First-principles data

Crystal	Space group	System	Method	Remark	Result
a-GaZnO (Ga:Zn = 2:1)	-	Ga atom (bonded to 4 O; 3.50 Å from the defect) at an O vacancy with one H 3.5 Å away (charge -1; as H on metal; the missing O was bonded to 2 Ga and 1 Zn; the metals nearest to the vacant site are Ga at 1.3 Å, Ga at 1.8 Å, Zn at 2.1 Å, Ga at 3.2 Å and Ga at 3.5 Å)	HSE06 on r²SCAN geometries	such values missed their lab check; a learned potential made the glass; metals trap two of the electrons	⁷¹Ga C_Q -15.4 MHz
a layer of atomic H on the Ru(10-11) surface	-	15.1 H atoms/nm²	RPBE on rescaled rev-vdW-DF2 geometries	the same calculation in rev-vdW-DF2 missed its lab check on pure metals	mean adsorption energy per adsorbed H atom w.r.t. ½ H2 in the gas phase, negative if exothermic -0.39 eV
IrSi	Pnma, No. 62	Y on the Si site, rich limits set by the pure elements or spontaneous vacancies, ignoring other compounds	RPBE on r²SCAN geometries	not checked against measurements	dissolution energy of Y from bulk Y (Ir-rich) 0.32 eV; dissolution energy of Y from bulk Y (Si-rich) 1.65 eV
GaN	-	Ir on the Ga site, charge +1, spin 1/2, about Cs symmetry, nucleus: Ir with 4 N at 1.97 to 2.00 Å, part of the defect and with the most spin	r²SCAN on HSE06 geometries	transition-metal guests' couplings missed their lab check; the orbital term is left out, and may be large; the isotropic part lacks core polarization; in a test radical the isotropic part was over 25% off the all-electron value	anisotropic ¹⁹³Ir hyperfine constant b (A∥ = a + 2b) 22.0 MHz
gaseous LaI2(OH)	-	name: hydroxodiiodolanthanum	G0W0@ωB97X-D3(BJ)//ωB97X-D3(BJ)	not checked against measurements	binding energy of occupied level 1, counted from the highest, with levels of like energy grouped 9.5 eV; binding energy of occupied level 2, counted from the highest, with levels of like energy grouped 9.7 eV; binding energy of occupied level 3, counted from the highest, with levels of like energy grouped 9.8 eV; binding energy of occupied level 4, counted from the highest, with levels of like energy grouped 10.4 eV; binding energy of occupied level 5, counted from the highest, with levels of like energy grouped 12.0 eV; binding energy of occupied level 6, counted from the highest, with levels of like energy grouped 15.9 eV
Si-Si bond oxidation step with ClO⁻(aq) for Si(OH)2-Si on a (100)-like edge of a ten-atom cage cluster cut from bulk Si and terminated with H	-	3 further explicit waters, etchant at 1 mol/L, one-step oxidation	ωB97M-V/SMD//B3LYP-D4	this method missed its lab check; only the oxidant's O transfer was searched, and its Cl transfer may be much faster	ΔG‡ component at 25 °C from the electronic energy in vacuum -133.4 kJ/mol; ΔΔG‡_solv (continuum model, 25 °C) 88.7 kJ/mol; zero-point energy contribution to the Gibbs free energy of activation at 25 °C 13.3 kJ/mol; thermal enthalpy contribution to ΔG‡ at 25 °C -3.4 kJ/mol; activation entropy term −TΔS‡ at 25 °C 66.8 kJ/mol
amorphous In-Ga-Zn-O (In:Ga:Zn = 1:3:2)	-	Zn atom (bonded to 5 O; to 4 O without the defect; 2.46 Å from the defect) at interstitial H (charge +1; as a hydroxyl; nearest metals Ga at 2.3 Å, Ga at 2.4 Å, Zn at 2.5 Å, Zn at 2.9 Å and Ga at 3.1 Å)	HSE06 on r²SCAN geometries	such values missed their lab check; a learned potential made the glass; includes a lasting rearrangement of the glass; the sign means little, as η is near 1	⁶⁷Zn quadrupole coupling constant (C_Q) 8.8 MHz
InP	-	vacancy on the P sublattice neighboring Cd on the In site, charge +2, atom: In with 3 P at 2.49 to 2.50 Å, 3.1 Å from the defect	HSE06 ΔSCF on r²SCAN geometries	such values missed their lab check, which had only other elements; one k-point can split like atoms by about 0.3 eV	In 3d core-level shift (CLS) referenced to the ideal bulk crystal 1.14 eV